Calculated properties

Task: estimate the HSE06 result for Ni1 Pd1 Sc2 [P4/mmm].
Answer: lowest ω_opt(Γ) (< 0 if imaginary) 108.5 cm^-1

Q: What does GAM give for In5SnSb3Te [P1]?
A: The lowest ω_opt(Γ) (< 0 if imaginary) is 44.57 cm^-1.

Q: What does r2SCAN give for K2 Li2 Se4 Ti1 [C222] (+1.5% shear deformation between [100] and [001])?
A: The lowest ω_opt(Γ) (< 0 if imaginary) is 30.45 cm^-1, the average ε_∞ is 4.004 and the direction-averaged n(0) is 2.001.

Task: estimate the SevenNet-0 (machine-learned potential) result for Sr3AsBi [Pmmn].
Answer: lowest ω_opt(Γ) (< 0 if imaginary) 25.84 cm^-1